Relaxed structures from a DFT study of Ta on Si's site at the Si core of the basal 30° Shockley partial in SiC (P63mc)

They can include metastable forms and reference structures, such as a clean host or a free molecule. Learned potentials proposed many of the starting structures, and made any amorphous part.

The defect in the dipole's cell (C448Si447Ta, net moment 1 μB), relaxed in r2SCAN:
896
Lattice="19.1785 -20.1684 -0.681 18.2296 20.1684 0.7312 0 0 12.3107" pbc="T T T"
Si 11.866 0.265 0.046
Si 20.799 -2.196 0.133
C 15.39 -0.33 0.086
C 17.272 -17.957 0.192
Si 20.836 -17.332 0.196
C 20.887 -15.441 0.25
C 20.892 -5.35 0.244
Si 19.099 -4.727 0.23
C 19.037 -2.832 0.158
C 24.257 -2.818 0.188
Si 15.485 -2.219 0.193
C 15.553 -15.435 0.284
Si 19.113 -14.808 0.26
C 19.141 -12.913 0.291
C 24.502 -12.925 0.316
Si 15.584 -12.288 0.324
Si 20.925 -12.289 0.293
C 15.592 -10.404 0.325
C 20.931 -10.397 0.304
Si 17.368 -9.772 0.303
Si 22.712 -9.761 0.326
C 17.36 -7.879 0.285
C 22.704 -7.86 0.321
Si 15.58 -7.261 0.299
Si 20.916 -7.242 0.286
C 15.559 -5.376 0.272
Si 13.779 -4.756 0.311
Si 24.438 -4.693 0.284
C 13.737 -2.863 0.276
Si 10.248 -2.318 0.337
Ta 26.245 -2.202 0.263
C 13.805 -12.904 0.362
C 10.257 -10.392 0.425
C 26.288 -10.402 0.389
Si 12.036 -9.775 0.374
C 12.032 -7.893 0.356
Si 10.253 -7.286 0.416
Si 26.285 -7.197 0.402
C 10.248 -5.414 0.421
C 26.286 -5.252 0.377
Si 28.071 -9.767 0.455
C 28.068 -7.85 0.485
Si 8.479 -4.785 0.495
C 8.486 -2.906 0.535
C 31.686 -5.355 0.604
Si 29.909 -4.706 0.557
C 29.967 -2.808 0.626
Si 8.666 0.248 0.592
C 3.223 -2.844 0.667
Si 5 -2.221 0.651
Si 31.774 -2.195 0.701
C 5.074 -0.327 0.749
C 31.888 -0.299 0.84
Si 3.326 0.313 0.778
Si 35.425 0.321 0.84
Si 30.148 0.341 0.911
C 3.426 2.203 0.875
Si 7.05 2.788 0.939
C 8.847 2.115 0.99
C 30.204 2.24 1.023
Si 33.741 2.845 0.961
C 7.089 4.686 0.997
Si 5.303 5.339 0.966
Si 7.112 7.861 1.043
Si 28.479 2.966 1.134
Si 10.697 5.297 1.123
Si 32.017 5.374 1.066
C 10.69 7.212 1.126
C 28.49 4.824 1.157
Si 26.709 5.418 1.232
C 26.708 7.296 1.226
Si 12.474 7.851 1.207
Si 28.487 7.903 1.168
C 12.468 9.75 1.218
Si 24.927 10.399 1.225
C 24.93 12.28 1.222
C 24.989 2.261 1.304
C 12.496 4.684 1.259
C 23.179 4.756 1.315
Si 16.075 5.35 1.327
Si 21.401 5.375 1.338
C 16.052 7.246 1.284
C 21.383 7.266 1.307
Si 17.828 7.876 1.304
Si 23.154 7.897 1.281
C 17.82 9.765 1.292
C 23.15 9.776 1.264
Si 14.252 10.387 1.264
Si 19.598 10.399 1.292
C 14.26 12.288 1.285
C 19.607 12.292 1.3
Si 12.481 12.918 1.254
Si 17.832 12.914 1.309
Si 23.16 12.908 1.269
C 17.859 14.804 1.342
C 23.176 14.791 1.301
Si 16.088 15.437 1.343
Si 21.413 15.431 1.338
Si 25.063 0.36 1.408
C 14.338 2.19 1.421
C 19.701 2.218 1.423
Si 12.522 2.786 1.354
Si 17.914 2.838 1.424
Si 23.216 2.87 1.363
C 17.863 4.727 1.356
C 16.141 17.333 1.405
Si 17.929 17.964 1.42
C 23.328 -0.288 1.518
Si 19.798 0.323 1.532
C 18.007 19.859 1.497
C 18.052 -0.32 1.573
Si 14.448 0.299 1.6
C 19.932 -17.958 1.721
Si 18.168 -17.328 1.739
C 16.385 -2.846 1.732
C 21.683 -2.82 1.715
Si 18.14 -2.209 1.687
Si 23.442 -2.173 1.705
C 12.659 -0.351 1.694
C 18.216 -15.439 1.793
Si 16.447 -14.805 1.823
Si 21.792 -14.814 1.798
C 21.819 -12.915 1.829
Si 18.251 -12.29 1.834
C 18.259 -10.401 1.84
Si 20.037 -9.767 1.84
C 14.693 -7.881 1.847
C 20.029 -7.871 1.827
Si 18.245 -7.252 1.818
C 18.221 -5.364 1.782
C 23.571 -5.338 1.828
Si 16.437 -4.739 1.793
Si 21.769 -4.714 1.783
Si 12.824 -2.234 1.807
C 16.471 -12.913 1.853
Si 12.923 -12.276 1.911
Si 23.606 -12.292 1.853
C 12.927 -10.399 1.905
C 23.61 -10.394 1.872
Si 14.701 -9.772 1.866
Si 25.394 -9.758 1.917
C 25.387 -7.843 1.926
Si 12.912 -7.267 1.883
Si 23.593 -7.232 1.867
C 12.892 -5.38 1.867
Si 11.112 -4.759 1.943
Si 9.364 -9.775 1.972
C 9.362 -7.899 1.961
Si 7.59 -7.277 2.021
Si 28.982 -7.24 2.044
C 7.598 -5.401 2.044
Si 27.237 -4.696 1.967
C 11.064 -2.832 1.95
C 27.349 -2.829 1.984
C 29.009 -5.35 2.068
Si 5.84 -4.75 2.105
Si 7.665 -2.259 2.117
Si 32.593 -4.726 2.168
C 5.877 -2.856 2.164
C 32.649 -2.828 2.24
Si 2.352 -2.208 2.217
Si 29.106 -2.181 2.2
C 7.826 -0.367 2.195
Si 34.444 -2.202 2.273
C 2.422 -0.313 2.295
Si 0.67 0.319 2.318
Si 6.026 0.288 2.278
Si 27.632 0.525 2.321
C 34.527 -0.306 2.368
Si 32.768 0.328 2.405
C 6.125 2.175 2.446
Si 4.344 2.821 2.431
C 29.279 -0.303 2.456
C 32.847 2.219 2.495
C 4.394 4.714 2.489
Si 9.779 2.727 2.62
Si 31.093 2.86 2.563
C 9.79 4.646 2.627
C 31.126 4.749 2.611
Si 8 5.31 2.561
C 8.008 7.222 2.587
C 27.618 2.352 2.694
Si 29.37 5.416 2.688
C 29.376 7.294 2.699
Si 9.793 7.849 2.655
C 9.789 9.755 2.683
Si 11.575 10.386 2.749
Si 25.852 2.914 2.811
C 25.828 4.788 2.789
Si 13.394 5.329 2.8
Si 24.054 5.396 2.838
C 13.375 7.23 2.762
C 18.72 7.256 2.849
C 24.043 7.281 2.817
Si 15.155 7.865 2.811
Si 20.493 7.885 2.844
Si 25.818 7.902 2.772
C 15.146 9.757 2.808
C 20.487 9.77 2.829
C 25.816 9.776 2.756
Si 16.928 10.393 2.83
Si 22.263 10.402 2.808
C 11.582 12.288 2.778
C 16.937 12.29 2.844
C 22.27 12.29 2.81
Si 15.159 12.913 2.834
Si 20.498 12.915 2.839
C 11.605 2.136 2.896
C 22.349 2.234 2.923
Si 15.236 2.824 2.949
Si 20.571 2.85 2.948
C 15.189 4.713 2.867
C 20.524 4.738 2.889
Si 18.743 5.362 2.888
C 15.188 14.805 2.867
C 20.521 14.801 2.871
Si 18.754 15.435 2.89
C 18.8 17.33 2.948
C 26.053 -0.276 2.957
Si 22.435 0.341 3.04
C 17.033 2.207 2.973
C 15.398 -0.334 3.131
C 20.689 -0.307 3.092
Si 17.143 0.312 3.087
C 19.031 -2.833 3.246
Si 20.789 -2.195 3.225
C 17.272 -17.956 3.269
Si 20.837 -17.332 3.272
C 20.888 -15.442 3.327
Si 19.114 -14.809 3.337
C 15.56 -5.376 3.347
C 20.888 -5.355 3.327
Si 19.096 -4.728 3.312
C 13.738 -2.867 3.333
C 24.454 -2.795 3.257
Si 15.485 -2.222 3.259
Si 26.266 -2.142 3.314
Si 11.789 0.255 3.295
C 15.553 -15.434 3.361
C 13.806 -12.904 3.439
C 19.141 -12.913 3.368
C 24.499 -12.923 3.393
Si 15.585 -12.289 3.399
Si 20.925 -12.29 3.37
C 15.592 -10.404 3.399
C 20.931 -10.398 3.382
Si 12.036 -9.775 3.45
Si 17.368 -9.772 3.379
Si 22.712 -9.764 3.405
C 12.033 -7.893 3.433
C 17.36 -7.879 3.361
C 22.703 -7.864 3.401
Si 15.581 -7.261 3.376
Si 20.914 -7.245 3.366
Si 13.78 -4.758 3.384
Si 24.481 -4.698 3.36
C 10.256 -10.39 3.502
C 26.288 -10.403 3.466
Si 28.073 -9.772 3.534
Si 10.252 -7.287 3.484
Si 26.285 -7.225 3.484
C 10.247 -5.417 3.491
C 26.283 -5.326 3.461
C 28.071 -7.863 3.562
Si 8.476 -4.791 3.584
Si 29.916 -4.709 3.644
C 8.473 -2.917 3.646
Si 10.227 -2.317 3.597
C 31.689 -5.358 3.685
C 3.223 -2.844 3.739
C 29.985 -2.814 3.733
Si 5.001 -2.221 3.72
Si 31.775 -2.191 3.794
C 5.084 -0.326 3.793
Si 3.331 0.313 3.835
Si 8.592 0.263 3.841
C 31.868 -0.295 3.937
Si 35.428 0.321 3.918
C 3.429 2.203 3.949
Si 30.106 0.349 4.004
Si 7.035 2.803 4.024
Si 33.741 2.846 4.038
Si 5.299 5.344 4.044
C 8.811 2.139 4.086
C 30.206 2.238 4.105
C 7.082 4.696 4.077
Si 32.019 5.374 4.143
Si 7.111 7.86 4.121
C 10.216 -0.507 4.16
Si 28.473 2.92 4.217
C 28.485 4.798 4.237
Si 10.699 5.297 4.198
C 10.69 7.211 4.202
Si 28.487 7.905 4.246
C 12.501 4.688 4.33
Si 26.712 5.413 4.31
C 26.71 7.293 4.304
Si 12.474 7.85 4.286
C 12.468 9.749 4.298
C 23.15 9.776 4.341
Si 14.252 10.387 4.342
Si 24.927 10.4 4.302
C 24.93 12.281 4.298
Si 12.482 12.917 4.332
Si 23.161 12.909 4.344
C 24.997 2.254 4.374
Si 12.535 2.796 4.425
Si 23.222 2.865 4.437
C 17.861 4.726 4.434
C 23.182 4.753 4.392
Si 16.074 5.348 4.405
Si 21.404 5.373 4.415
C 16.052 7.245 4.362
C 21.384 7.265 4.384
Si 17.828 7.876 4.381
Si 23.154 7.897 4.357
C 17.819 9.764 4.37
Si 19.598 10.399 4.369
C 14.261 12.287 4.364
C 19.607 12.292 4.378
Si 17.832 12.914 4.388
C 17.859 14.803 4.42
C 23.176 14.792 4.373
Si 16.089 15.437 4.421
Si 21.413 15.431 4.413
Si 25.11 0.36 4.475
C 14.354 2.192 4.493
C 19.697 2.218 4.502
Si 17.91 2.837 4.503
C 16.143 17.332 4.484
Si 17.93 17.964 4.498
C 23.358 -0.291 4.575
Si 19.788 0.323 4.611
C 18.008 19.859 4.577
C 18.033 -0.318 4.654
Si 14.532 0.298 4.662
C 19.935 -17.959 4.798
Si 18.169 -17.329 4.817
C 16.373 -2.842 4.813
C 21.728 -2.82 4.77
Si 18.13 -2.207 4.768
Si 23.504 -2.177 4.758
C 12.843 -0.367 4.75
C 18.216 -15.439 4.871
Si 16.447 -14.805 4.9
Si 21.789 -14.811 4.877
C 16.47 -12.912 4.931
C 21.816 -12.914 4.908
Si 18.251 -12.29 4.912
Si 23.605 -12.294 4.931
C 18.258 -10.402 4.918
Si 14.706 -9.778 4.944
Si 20.037 -9.768 4.918
C 14.704 -7.894 4.924
C 20.026 -7.872 4.905
Si 18.243 -7.253 4.896
Si 23.596 -7.232 4.943
C 12.925 -5.419 4.944
C 18.216 -5.364 4.861
C 23.581 -5.337 4.898
Si 16.431 -4.737 4.872
Si 21.78 -4.717 4.854
C 27.206 -2.741 4.931
Si 12.869 -2.261 4.881
Si 12.924 -12.275 4.987
C 12.928 -10.397 4.982
C 23.608 -10.398 4.951
Si 25.393 -9.764 4.998
C 9.365 -7.891 5.039
C 25.386 -7.856 5.009
Si 12.929 -7.287 4.96
Si 11.152 -4.838 5.017
Si 27.194 -4.667 5
C 11.164 -3.009 5.02
Si 9.366 -9.771 5.05
Si 7.589 -7.278 5.1
Si 28.97 -7.23 5.12
C 7.59 -5.406 5.125
C 28.981 -5.326 5.142
Si 5.83 -4.756 5.183
Si 32.596 -4.726 5.246
C 5.844 -2.87 5.243
Si 7.602 -2.251 5.199
Si 29.038 -2.154 5.239
C 32.658 -2.83 5.319
Si 2.359 -2.208 5.295
C 7.614 -0.357 5.296
Si 34.448 -2.202 5.352
C 2.441 -0.313 5.371
C 34.533 -0.306 5.444
Si 0.679 0.318 5.395
Si 5.929 0.304 5.369
C 29.168 -0.266 5.517
Si 32.779 0.331 5.474
C 6.101 2.189 5.526
Si 4.333 2.832 5.511
C 32.851 2.221 5.573
Si 31.097 2.862 5.636
C 4.388 4.721 5.567
Si 8.002 5.311 5.638
Si 9.798 2.741 5.688
C 9.796 4.653 5.704
C 31.127 4.751 5.687
C 8.008 7.222 5.665
Si 9.793 7.848 5.734
C 27.591 2.37 5.769
Si 29.371 5.418 5.756
C 13.374 7.228 5.841
C 29.377 7.295 5.772
Si 25.818 7.904 5.848
C 9.789 9.753 5.762
C 25.816 9.779 5.832
Si 11.572 10.39 5.827
C 10.242 -0.516 5.899
Si 25.836 2.926 5.884
C 15.187 4.713 5.947
C 25.821 4.796 5.867
Si 13.392 5.325 5.881
Si 24.051 5.401 5.915
C 18.721 7.255 5.926
C 24.042 7.285 5.894
Si 15.154 7.864 5.89
Si 20.494 7.885 5.921
C 15.146 9.757 5.887
C 20.488 9.771 5.906
Si 16.928 10.393 5.907
Si 22.264 10.403 5.885
C 11.574 12.297 5.855
C 16.937 12.289 5.922
C 22.271 12.292 5.887
Si 15.159 12.913 5.912
Si 20.499 12.915 5.917
C 15.189 14.804 5.945
C 20.523 14.802 5.949
C 25.948 -0.286 6.027
C 11.636 2.154 5.956
C 22.355 2.23 5.997
Si 15.231 2.823 6.029
Si 20.574 2.849 6.023
C 20.526 4.737 5.966
Si 18.744 5.361 5.964
Si 18.756 15.436 5.968
C 18.805 17.331 6.026
Si 22.45 0.336 6.102
Si 27.592 0.551 6.131
C 17.029 2.207 6.055
C 15.388 -0.329 6.242
C 20.7 -0.31 6.16
Si 11.866 0.265 6.202
Si 17.137 0.313 6.184
C 17.272 -17.956 6.347
C 19.045 -2.833 6.314
C 24.43 -2.8 6.341
Si 15.482 -2.219 6.349
Si 20.811 -2.198 6.287
Si 20.836 -17.332 6.352
C 15.553 -15.434 6.439
C 20.887 -15.441 6.405
Si 19.113 -14.809 6.415
C 19.14 -12.913 6.446
Si 20.925 -12.29 6.448
C 17.359 -7.88 6.441
Si 20.915 -7.244 6.442
C 15.558 -5.376 6.427
C 20.893 -5.353 6.4
Si 19.1 -4.728 6.386
Si 24.472 -4.697 6.438
C 13.735 -2.863 6.431
Si 26.209 -2.136 6.359
C 13.805 -12.904 6.516
C 24.501 -12.926 6.472
Si 15.584 -12.288 6.479
C 15.592 -10.404 6.48
C 20.931 -10.398 6.46
C 26.289 -10.405 6.545
Si 12.036 -9.775 6.529
Si 17.368 -9.772 6.458
Si 22.712 -9.763 6.482
C 12.033 -7.893 6.511
C 22.704 -7.861 6.477
Si 15.58 -7.261 6.454
C 26.281 -5.304 6.527
Si 13.778 -4.756 6.467
Si 10.248 -2.318 6.492
C 10.257 -10.391 6.58
Si 28.072 -9.77 6.611
C 28.068 -7.857 6.64
Si 10.253 -7.286 6.572
Si 26.285 -7.215 6.556
C 10.248 -5.414 6.576
Si 8.479 -4.785 6.651
Si 29.903 -4.7 6.71
C 8.485 -2.907 6.691
Si 8.666 0.248 6.747
C 31.68 -5.351 6.76
C 3.223 -2.844 6.823
C 29.951 -2.803 6.775
Si 5 -2.221 6.806
Si 31.766 -2.193 6.854
C 5.074 -0.327 6.905
Si 3.327 0.313 6.934
C 31.885 -0.297 6.996
Si 35.426 0.322 6.995
C 3.426 2.203 7.03
Si 30.145 0.343 7.066
C 8.847 2.115 7.145
Si 7.05 2.788 7.094
Si 33.741 2.846 7.116
Si 5.303 5.338 7.121
C 30.203 2.242 7.177
C 7.09 4.686 7.153
Si 32.018 5.375 7.221
Si 7.112 7.86 7.199
Si 28.48 2.972 7.289
C 28.49 4.827 7.311
Si 10.697 5.297 7.279
C 10.69 7.211 7.282
Si 28.488 7.904 7.323
C 12.496 4.684 7.415
Si 26.71 5.423 7.385
C 16.052 7.246 7.439
C 26.709 7.299 7.38
Si 12.473 7.852 7.364
Si 23.154 7.898 7.435
C 12.466 9.752 7.375
C 17.82 9.765 7.448
C 23.15 9.777 7.418
Si 14.251 10.389 7.419
Si 19.598 10.399 7.447
Si 24.927 10.399 7.38
C 14.258 12.29 7.441
C 24.93 12.28 7.377
Si 12.477 12.922 7.409
Si 23.16 12.908 7.424
C 24.994 2.256 7.454
Si 12.521 2.786 7.509
Si 23.218 2.868 7.516
C 17.863 4.727 7.511
C 23.18 4.755 7.47
Si 16.075 5.35 7.482
Si 21.402 5.374 7.493
C 21.383 7.266 7.462
Si 17.828 7.876 7.459
C 19.607 12.292 7.455
Si 17.832 12.914 7.465
C 17.86 14.804 7.497
C 23.176 14.791 7.456
Si 16.09 15.437 7.499
Si 21.413 15.431 7.493
Si 25.066 0.358 7.568
C 14.337 2.19 7.577
C 19.699 2.218 7.576
Si 17.912 2.839 7.578
C 16.146 17.333 7.561
Si 17.931 17.964 7.576
C 18.049 -0.32 7.726
C 23.334 -0.294 7.67
Si 19.795 0.323 7.682
C 18.008 19.86 7.653
C 21.722 -2.821 7.849
Si 18.139 -2.209 7.838
Si 23.492 -2.178 7.84
C 12.659 -0.351 7.849
Si 14.447 0.299 7.755
C 19.932 -17.958 7.877
Si 18.168 -17.328 7.895
C 18.216 -15.439 7.949
C 18.22 -5.365 7.935
Si 16.436 -4.739 7.948
Si 21.777 -4.717 7.932
C 16.385 -2.846 7.886
Si 16.446 -14.805 7.978
Si 21.792 -14.814 7.954
C 16.471 -12.913 8.009
C 21.818 -12.915 7.985
Si 18.251 -12.29 7.99
Si 23.606 -12.294 8.008
C 18.259 -10.402 7.996
C 23.609 -10.396 8.027
Si 14.702 -9.772 8.022
Si 20.037 -9.768 7.995
C 14.693 -7.881 8.002
C 20.028 -7.872 7.982
Si 12.912 -7.267 8.038
Si 18.245 -7.253 7.972
Si 23.595 -7.23 8.021
C 12.892 -5.38 8.022
C 23.579 -5.333 7.979
C 27.207 -2.717 7.967
Si 12.823 -2.234 7.963
Si 12.924 -12.276 8.066
C 12.927 -10.398 8.06
Si 9.365 -9.775 8.128
Si 25.393 -9.761 8.074
C 9.363 -7.899 8.116
C 25.386 -7.849 8.083
Si 11.112 -4.759 8.099
Si 27.192 -4.652 8.067
C 11.064 -2.832 8.106
Si 7.59 -7.277 8.176
Si 28.968 -7.223 8.197
C 7.598 -5.401 8.2
C 28.979 -5.315 8.217
Si 5.84 -4.75 8.26
Si 32.591 -4.723 8.321
C 5.877 -2.856 8.319
Si 7.665 -2.259 8.273
Si 29.06 -2.158 8.311
C 32.65 -2.826 8.387
Si 2.352 -2.208 8.373
Si 34.444 -2.201 8.425
C 7.826 -0.367 8.351
Si 6.026 0.288 8.433
C 2.422 -0.313 8.45
C 34.527 -0.305 8.523
Si 0.67 0.32 8.473
Si 27.633 0.554 8.492
C 29.273 -0.29 8.612
Si 32.769 0.331 8.558
C 6.125 2.175 8.601
C 32.847 2.221 8.649
Si 4.344 2.821 8.586
C 4.394 4.714 8.644
Si 31.094 2.863 8.717
Si 8 5.31 8.717
C 8.008 7.222 8.743
Si 9.779 2.727 8.775
C 9.79 4.646 8.782
C 31.126 4.751 8.765
Si 29.37 5.419 8.843
Si 9.793 7.849 8.811
C 9.788 9.755 8.84
C 27.616 2.373 8.851
C 25.827 4.8 8.94
C 13.375 7.23 8.917
C 29.376 7.296 8.854
Si 25.818 7.904 8.927
C 25.816 9.777 8.911
Si 11.571 10.392 8.905
C 11.572 12.3 8.933
Si 25.847 2.931 8.96
C 15.189 4.714 9.022
C 20.523 4.739 9.044
Si 13.394 5.329 8.955
Si 18.742 5.362 9.042
Si 24.052 5.401 8.992
C 18.72 7.256 9.004
C 24.042 7.285 8.971
Si 15.155 7.865 8.967
Si 20.493 7.886 8.999
C 15.146 9.758 8.964
C 20.487 9.771 8.983
Si 16.928 10.394 8.985
Si 22.263 10.403 8.963
C 16.936 12.29 8.999
C 22.27 12.291 8.965
Si 15.158 12.914 8.989
Si 20.499 12.915 8.994
C 15.186 14.806 9.022
C 20.521 14.801 9.026
Si 18.755 15.436 9.046
C 26.042 -0.237 9.118
C 11.605 2.136 9.052
C 17.033 2.207 9.128
C 22.346 2.235 9.072
Si 15.236 2.824 9.104
Si 20.569 2.851 9.1
C 18.802 17.33 9.104
C 20.683 -0.309 9.238
Si 17.143 0.312 9.241
Si 22.426 0.341 9.185
C 15.398 -0.334 9.285
C 17.272 -17.956 9.425
Si 20.837 -17.332 9.428
C 19.033 -2.834 9.389
C 24.441 -2.783 9.42
Si 15.485 -2.222 9.413
Si 20.793 -2.196 9.36
Si 26.226 -2.101 9.411
C 15.553 -15.434 9.516
C 20.888 -15.441 9.483
Si 19.114 -14.809 9.493
C 19.141 -12.913 9.524
C 24.499 -12.922 9.549
Si 20.925 -12.289 9.525
C 20.931 -10.398 9.537
Si 17.368 -9.772 9.535
C 17.36 -7.879 9.517
Si 15.581 -7.261 9.531
Si 20.915 -7.244 9.519
C 15.56 -5.376 9.501
C 20.889 -5.354 9.476
Si 13.78 -4.758 9.539
Si 19.097 -4.728 9.463
Si 24.476 -4.688 9.516
C 13.738 -2.867 9.487
Si 11.789 0.255 9.45
C 13.806 -12.904 9.594
Si 15.585 -12.288 9.555
C 15.592 -10.404 9.555
C 26.288 -10.401 9.623
Si 12.036 -9.775 9.606
Si 22.713 -9.763 9.559
C 12.033 -7.893 9.588
C 22.703 -7.863 9.554
Si 10.252 -7.287 9.64
Si 26.285 -7.213 9.629
C 10.247 -5.417 9.647
C 26.28 -5.302 9.595
C 10.257 -10.39 9.658
Si 28.072 -9.768 9.688
C 28.069 -7.854 9.716
Si 8.476 -4.791 9.739
C 31.682 -5.353 9.836
Si 29.907 -4.699 9.789
C 8.473 -2.917 9.802
Si 10.227 -2.317 9.753
C 3.223 -2.844 9.894
C 29.971 -2.803 9.85
Si 5.001 -2.221 9.876
Si 31.773 -2.186 9.932
C 5.084 -0.326 9.948
Si 3.331 0.313 9.991
Si 8.592 0.263 9.997
C 31.868 -0.292 10.089
Si 35.428 0.322 10.073
C 3.429 2.203 10.105
Si 30.11 0.359 10.157
C 8.811 2.139 10.242
Si 7.035 2.804 10.179
Si 33.741 2.846 10.193
C 7.082 4.696 10.232
Si 5.299 5.344 10.2
C 10.216 -0.507 10.315
C 30.207 2.245 10.258
Si 32.018 5.374 10.299
Si 7.111 7.862 10.277
Si 28.474 2.929 10.375
C 28.486 4.804 10.392
Si 10.699 5.297 10.353
C 10.691 7.212 10.358
Si 12.474 7.852 10.44
Si 28.487 7.906 10.402
C 24.982 2.293 10.513
C 12.501 4.688 10.485
C 23.175 4.764 10.546
Si 26.711 5.416 10.466
C 16.052 7.245 10.517
C 21.382 7.269 10.539
C 26.709 7.296 10.459
Si 17.827 7.876 10.537
Si 23.153 7.898 10.513
C 12.467 9.752 10.452
C 17.819 9.765 10.525
C 23.15 9.777 10.496
Si 14.251 10.389 10.497
Si 19.598 10.399 10.524
Si 24.927 10.4 10.457
C 14.258 12.289 10.518
C 19.607 12.292 10.533
C 24.931 12.281 10.454
Si 12.478 12.921 10.486
Si 17.832 12.914 10.543
Si 23.161 12.909 10.5
C 23.177 14.792 10.529
Si 25.074 0.414 10.597
C 14.354 2.191 10.649
Si 12.535 2.796 10.58
Si 23.212 2.88 10.587
C 17.861 4.726 10.59
Si 16.074 5.348 10.56
Si 21.399 5.379 10.57
C 17.859 14.804 10.575
Si 16.089 15.437 10.575
Si 21.413 15.431 10.568
C 16.142 17.333 10.637
C 23.336 -0.279 10.72
C 19.698 2.218 10.656
Si 17.91 2.836 10.658
Si 17.929 17.964 10.653
C 18.007 19.859 10.732
C 18.033 -0.319 10.808
Si 14.533 0.298 10.817
Si 19.787 0.322 10.764
C 21.698 -2.816 10.911
C 27.295 -2.759 10.948
Si 18.133 -2.208 10.918
Si 23.46 -2.163 10.901
C 12.844 -0.367 10.906
C 19.935 -17.96 10.954
Si 18.169 -17.329 10.973
C 18.216 -15.439 11.026
Si 21.789 -14.81 11.032
C 18.217 -5.363 11.014
C 23.576 -5.337 11.047
Si 16.431 -4.737 11.026
Si 21.774 -4.712 11.006
C 16.375 -2.842 10.965
Si 12.87 -2.261 11.036
Si 16.446 -14.805 11.056
C 16.47 -12.912 11.087
C 21.817 -12.912 11.063
Si 12.924 -12.275 11.143
Si 18.251 -12.289 11.068
Si 23.606 -12.292 11.086
C 12.928 -10.397 11.138
C 18.258 -10.401 11.073
C 23.61 -10.393 11.106
Si 14.706 -9.778 11.099
Si 20.037 -9.767 11.073
C 14.704 -7.894 11.08
C 20.027 -7.871 11.06
Si 12.929 -7.287 11.116
Si 18.243 -7.252 11.051
Si 23.594 -7.23 11.095
C 12.926 -5.419 11.099
Si 27.209 -4.668 11.124
Si 9.366 -9.771 11.206
Si 25.395 -9.756 11.153
C 9.365 -7.891 11.194
C 25.389 -7.839 11.162
Si 11.152 -4.838 11.173
C 11.165 -3.009 11.175
Si 7.589 -7.278 11.255
Si 28.972 -7.228 11.274
C 7.59 -5.406 11.28
C 28.987 -5.326 11.295
Si 5.83 -4.756 11.339
Si 32.593 -4.725 11.398
C 5.844 -2.87 11.399
Si 7.602 -2.251 11.354
Si 29.089 -2.136 11.387
C 32.651 -2.829 11.465
Si 2.358 -2.208 11.45
Si 34.445 -2.201 11.503
C 7.614 -0.357 11.451
C 2.441 -0.313 11.526
Si 5.929 0.304 11.525
C 34.533 -0.306 11.598
Si 0.678 0.318 11.55
Si 32.779 0.331 11.629
C 29.175 -0.254 11.668
C 6.101 2.189 11.681
C 32.85 2.221 11.728
Si 4.333 2.833 11.666
C 4.388 4.722 11.722
Si 9.798 2.74 11.843
Si 31.097 2.862 11.792
C 31.127 4.751 11.843
Si 8.002 5.311 11.793
C 8.008 7.223 11.821
C 27.593 2.374 11.923
C 9.796 4.653 11.859
Si 29.371 5.419 11.913
C 29.377 7.295 11.929
Si 9.793 7.849 11.889
C 9.788 9.756 11.917
Si 25.834 2.926 12.037
C 25.82 4.798 12.023
Si 13.392 5.325 12.036
C 13.374 7.228 11.996
C 24.041 7.286 12.049
Si 15.154 7.864 12.044
Si 25.818 7.904 12.005
C 15.146 9.757 12.041
C 25.817 9.779 11.988
Si 11.573 10.39 11.982
Si 22.264 10.403 12.04
C 11.575 12.297 12.011
C 22.271 12.292 12.043
C 10.243 -0.515 12.055
C 25.9 -0.195 12.116
C 11.636 2.154 12.111
C 15.187 4.713 12.103
C 20.525 4.739 12.121
Si 18.743 5.362 12.12
Si 24.049 5.402 12.071
C 18.72 7.256 12.082
Si 20.493 7.886 12.077
C 20.487 9.772 12.062
Si 16.928 10.393 12.062
C 16.937 12.29 12.076
Si 15.159 12.913 12.066
Si 20.499 12.915 12.072
C 15.187 14.805 12.099
C 20.522 14.802 12.104
Si 18.755 15.436 12.123
C 17.031 2.207 12.21
C 22.354 2.237 12.152
Si 15.232 2.823 12.185
Si 20.573 2.85 12.179
C 18.804 17.331 12.181
C 20.696 -0.308 12.316
Si 17.139 0.312 12.34
Si 22.443 0.343 12.257
Si 27.578 0.547 12.285
